DFT results

compound, symmetry, system, functional, result
ScGe2SbTe5, "P3m1, no. 156", sheared by +0.75% between the [11-20] and [0001] axes, rev-vdW-DF2, mean distance to the nearest neighbour 2.929 Å; shortest distance from Ge to its first shell of neighbours 2.906 Å; longest distance from Ge to its first shell of neighbours 3.109 Å
Zr3W3Al2C4, P-3m1, on the lattice of Ti3W3Al2C4, DFT-PBE, mean distance to the nearest neighbour 2.234 Å; mean distance from the Zr site to its first shell of neighbours 2.216 Å
fluorite MgF2, Fm-3m, -2% uniaxial strain along [110], rSCAN, "energy relative to the unstrained cell 0.699 meV/atom; uniaxial stress, positive in tension -1.056 GPa"
GeSi2N4, "Cc, no. 9", "(001) biaxial strain, ε = -1%", GFN1-xTB (tight binding), "energy relative to the unstrained cell 2.403 meV/atom; mean in-plane stress, positive in tension -3.586 GPa"
MgScLuO4, "Aem2, no. 39", P = 6 GPa, PET-OMat-S (machine-learned potential), volume 11 Å³/atom
Ti2Mo3Ni, "P3m1, no. 156", P = 10 GPa, LAK, volume 15 Å³/atom
TiW, "Pm-3m, no. 221", -1.2% uniaxial strain parallel to [111], DFT-PBE, lowest optical phonon at the zone centre (negative if imaginary) 238.8 cm⁻¹
OsFe2Rh11C6, Cm, -, DFT-PBE, volume 12 Å³/atom